Calculated properties

At the PBEsol level, Si: the Si(001) surface with 2 B, 1 P and 2 H added, and 2 Si removed, structure cd4748 shows an E_rel (start = 0) of -0.30 eV.